Computed values

1. diamond cubic Si [Fd-3m], S on Si's site, neutral, 1e20 defects/cm³: PBEsol (partly with r2SCAN force constants) + T-matrix and Boltzmann transport (remark: the same calculation in r2SCAN missed its lab check; rough, as its electronic state depends on the k-points; the force constants are rough; sensitive to a small gap between the defect's levels) mean phonon-defect scattering rate (1 THz) 0.95 ns⁻¹, mean phonon-defect scattering rate (1.5 THz) 6.4 ns⁻¹, mean phonon-defect scattering rate (2 THz) 34 ns⁻¹, mean phonon-defect scattering rate (3 THz) 190 ns⁻¹, mean phonon-defect scattering rate (4 THz) 100 ns⁻¹, mean phonon-defect scattering rate (6 THz) 120 ns⁻¹
2. Ga1 In1 O4 Zn1 [R3m, no. 160], vanadium-for-indium substitution, ordered model, q = +2, n_def = 1×10²⁰ cm⁻³, without phonon-carrier scattering: r2SCAN + T-matrix and Boltzmann transport (remark: this method missed its lab check on dopants that give free carriers; the defect's scattering is probably a little low; the change in the bonds probably reaches beyond the atoms calculated; the real, disordered material conducts heat much less well) mean phonon-defect scattering rate (1 THz) 1.0 ns⁻¹, mean phonon-defect scattering rate (1.5 THz) 5.9 ns⁻¹
3. wurtzite GaN [P63mc], W on Ga's site, charge +1, 2 unpaired electrons, no free-carrier scattering, 1e20 defects/cm³: r2SCAN + T-matrix and Boltzmann transport (remark: this method missed its lab check on dopants that give free carriers; the defect's scattering is probably a little low; leaves out scattering by the defect's spin or reorientation) mean phonon-defect scattering rate (1 THz) 0.24 ns⁻¹, mean phonon-defect scattering rate (1.5 THz) 1.9 ns⁻¹, mean phonon-defect scattering rate (2 THz) 16 ns⁻¹, mean phonon-defect scattering rate (3 THz) 160 ns⁻¹, mean phonon-defect scattering rate (4 THz) 58 ns⁻¹, mean phonon-defect scattering rate (6 THz) 42 ns⁻¹
4. ZnTe [F-43m], vacancy on Zn's site, charge -2, no free-carrier scattering, 1e20 defects/cm³: r2SCAN + T-matrix and Boltzmann transport (remark: this method missed its lab check on dopants that give free carriers; the defect's scattering is probably a little low; a lower structure may have been missed; this charge state may not be the stable one) mean phonon-defect scattering rate (0.5 THz) 0.29 ns⁻¹, mean phonon-defect scattering rate (1 THz) 6.4 ns⁻¹, mean phonon-defect scattering rate (1.5 THz) 32 ns⁻¹, mean phonon-defect scattering rate (2 THz) 50 ns⁻¹
5. beta-Ga2O3, C_O, three-coordinated O site next to two tetrahedral Ga, q = -1, 1 unpaired electron, carrier scattering omitted, defect concentration 1×10²⁰ cm⁻³: r2SCAN + T-matrix and Boltzmann transport (remark: this method missed its lab check on dopants that give free carriers; the defect's scattering is probably a little low; leaves out scattering by the defect's spin or reorientation; the longest shear waves are probably too slow) mean phonon-defect scattering rate (1 THz) 0.073 ns⁻¹
6. zinc-blende GaSb [F-43m], interstitial Mg, charge +2, no free-carrier scattering, 1e20 defects/cm³: r2SCAN + T-matrix and Boltzmann transport (remark: this method missed its lab check on dopants that give free carriers; the defect's scattering is probably a little low) mean phonon-defect scattering rate (0.5 THz) 0.0098 ns⁻¹, mean phonon-defect scattering rate (1 THz) 0.30 ns⁻¹, mean phonon-defect scattering rate (1.5 THz) 10 ns⁻¹, mean phonon-defect scattering rate (2 THz) 35 ns⁻¹, mean phonon-defect scattering rate (3 THz) 33 ns⁻¹
7. rutile SnO2 [P42/mnm, no. 136], Mg_i, charge state +2, free-carrier scattering neglected, defect concentration 1 × 10²⁰ cm⁻³: PBEsol (partly with r2SCAN force constants) + T-matrix and Boltzmann transport (remark: the same calculation in r2SCAN missed its lab check on dopants that give free carriers; the defect's scattering is probably a little low) mean phonon-defect scattering rate (1.5 THz) 2.9 ns⁻¹, mean phonon-defect scattering rate (2 THz) 13 ns⁻¹, mean phonon-defect scattering rate (3 THz) 90 ns⁻¹, mean phonon-defect scattering rate (4 THz) 100 ns⁻¹, mean phonon-defect scattering rate (6 THz) 110 ns⁻¹, mean phonon-defect scattering rate (8 THz) 150 ns⁻¹
8. beta-Si3N4 [P63/m, no. 176], C_i, charge state -2, free-carrier scattering neglected, defect concentration 1 × 10²⁰ cm⁻³: HSE06 (partly with r2SCAN force constants) + T-matrix and Boltzmann transport (remark: the same calculation in r2SCAN missed its lab check on dopants that give free carriers; the defect's scattering is probably a little low; this method makes the pure crystal's conductivity far too high) mean phonon-defect scattering rate (2 THz) 1.8 ns⁻¹, mean phonon-defect scattering rate (3 THz) 22 ns⁻¹, mean phonon-defect scattering rate (4 THz) 44 ns⁻¹, mean phonon-defect scattering rate (6 THz) 120 ns⁻¹, mean phonon-defect scattering rate (8 THz) 140 ns⁻¹, mean phonon-defect scattering rate (12 THz) 140 ns⁻¹
9. Se1 Zn1, Sb_Se, charge state -1, free-carrier scattering neglected, defect concentration 1 × 10²⁰ cm⁻³: PBEsol (partly with r2SCAN force constants) + T-matrix and Boltzmann transport (remark: the same calculation in r2SCAN missed its lab check on dopants that give free carriers; the defect's scattering is probably a little low; the change in the bonds probably reaches beyond the atoms calculated) mean phonon-defect scattering rate (0.5 THz) 0.026 ns⁻¹, mean phonon-defect scattering rate (1 THz) 0.77 ns⁻¹, mean phonon-defect scattering rate (1.5 THz) 21 ns⁻¹, mean phonon-defect scattering rate (2 THz) 47 ns⁻¹, mean phonon-defect scattering rate (3 THz) 18 ns⁻¹
10. 4H-SiC, F_i, 4H polytype, +1 charge state, defect concentration 1×10²⁰ cm⁻³, free-carrier scattering neglected: PBEsol (partly with r2SCAN force constants) + T-matrix and Boltzmann transport (remark: the same calculation in r2SCAN missed its lab check on dopants that give free carriers; the defect's scattering is probably a little low; rough, as an atom is too loosely held to be harmonic) mean phonon-defect scattering rate (2 THz) 65 ns⁻¹, mean phonon-defect scattering rate (3 THz) 0.84 ns⁻¹, mean phonon-defect scattering rate (4 THz) 3.2 ns⁻¹, mean phonon-defect scattering rate (6 THz) 59 ns⁻¹, mean phonon-defect scattering rate (8 THz) 78 ns⁻¹, mean phonon-defect scattering rate (12 THz) 56 ns⁻¹